First-principles data

Calculations on Cs4Au2PBi (#38) with MS0 yield an E_form of -0.50 eV atom⁻¹.